[PET-MAD-S 1.6+D3(BJ) (machine-learned potential)] orthorhombic Rb4AlGa3Si2Ge2 in Imm2, +0.8% uniaxial strain along [001]: strain energy = 0.599 meV/atom, uniaxial normal stress (compression negative) = 0.782 GPa
[PET-OMAD-S+D3(BJ) (machine-learned potential)] 3R-indium monoselenide, +1.5% uniaxial strain along [1-100]: strain energy = 0.972 meV/atom, uniaxial normal stress (compression negative) = 0.770 GPa
[SOGGA11] β-NaFeO2-type zinc germanium nitride, +2.25% biaxial strain in the (001) plane: strain energy = 12.38 meV/atom, mean in-plane stress σ∥ (positive = tensile) = 7.837 GPa
[r²SCAN+rVV10] rhombohedral boron nitride, +1% uniaxial strain along [11-20]: strain energy = 2.302 meV/atom, uniaxial normal stress (compression negative) = 8.681 GPa
[PBEsol] rhombohedral BaSbO3 in R-3, -2.25% biaxial strain in the (11-20) plane: strain energy = 9.671 meV/atom, mean in-plane stress σ∥ (positive = tensile) = -4.930 GPa
[GFN1-xTB (tight binding)] rhombohedral In2Al2P3As in R3m, +1% uniaxial strain along [0001]: strain energy = 0.613 meV/atom, uniaxial normal stress (compression negative) = 0.822 GPa
[vdW-DF2] Hf2SnSSe5 in P3m1, +2.4% uniaxial strain along [11-20], other dimensions held: strain energy = 4.628 meV/atom, uniaxial normal stress (compression negative) = 2.194 GPa
[PET-MAD-S 1.6+D3(BJ) (machine-learned potential)] trigonal ZrSn2S3Se3 in P3m1, +0.75% uniaxial strain along [11-20]: strain energy = 0.321 meV/atom, uniaxial normal stress (compression negative) = 0.734 GPa
[MACE-MPA-0 (machine-learned potential)] SrRhGa in P4/nmm, +1.5% biaxial strain in the (001) plane: strain energy = 2.824 meV/atom, mean in-plane stress σ∥ (positive = tensile) = 1.200 GPa
[r2SCAN] TiSi3C4 in Pmm2, +1% biaxial strain in the (001) plane, other dimensions held: strain energy = 3.246 meV/atom, mean in-plane stress σ∥ (positive = tensile) = 4.622 GPa
[r²SCAN+D3(BJ)] rhombohedral strontium bismuth selenide (Sr3Bi2Se6) in R-3m, -1.5% uniaxial strain along [1-100], other dimensions held: strain energy = 1.791 meV/atom, uniaxial normal stress (compression negative) = -1.304 GPa
[r2SCAN] triclinic KB3S5 in P1, -2.4% uniaxial strain along [010]: strain energy = 5.276 meV/atom, uniaxial normal stress (compression negative) = -3.415 GPa
[MACE-MPA-0 (machine-learned potential)] tetragonal Ti-Au compound TiAu4 in I4/m, +1.5% uniaxial strain along [100]: strain energy = 0.944 meV/atom, uniaxial normal stress (compression negative) = 1.159 GPa
[PET-OMat-S (machine-learned potential)] LaPdCuZn in R3m, -3.6% biaxial strain in the (11-20) plane: strain energy = 19.92 meV/atom, mean in-plane stress σ∥ (positive = tensile) = -4.568 GPa
[PBEsol] Ba2SnPbO6 in C2/m, +2% uniaxial strain along [100], other dimensions held: strain energy = 3.888 meV/atom, uniaxial normal stress (compression negative) = 4.095 GPa
[r2SCAN] orthorhombic rubidium barium tantalum oxide (RbBa2TaO5) in Immm, -1.6% biaxial strain in the (010) plane: strain energy = 6.033 meV/atom, mean in-plane stress σ∥ (positive = tensile) = -3.464 GPa